Simulation summary

tetragonal Nb4SiCN2 (I4/mmm); r2SCAN (remark: doubtful: the cell and its end members may not have kept one structure); ΔE_mix vs. P4/mmm Nb2CN and P4/mmm Nb2SiN: 109.1 meV/atom